DFT-r2SCAN predicts that Sr2Pt6SnSi in C2/m, no. 12 has a nearest neighbours (Pt–Si) of 2.40 Å, a nearest neighbours (Pt–Sn) of 2.64 Å and a nearest neighbours (Sr–Pt) of 3.15 Å.
r2SCAN+rVV10 predicts that ScTe5 in Cmcm, no. 63 has an elastic constant (C11) of 75.2 GPa, an elastic constant (C12) of 5.5 GPa, an elastic constant (C13) of 20.0 GPa, an elastic constant (C22) of 30.8 GPa, an elastic constant (C23) of 5.7 GPa and an elastic constant (C33) of 67.0 GPa.
DFT-r2SCAN gives BaSc2Sn2O in P4/mmm, no. 123 a volume of 24 Å³/atom.
DFT-HSE06 predicts that C4H9NO4S in Pc, no. 7 has a calculated band gap of 5.5 eV.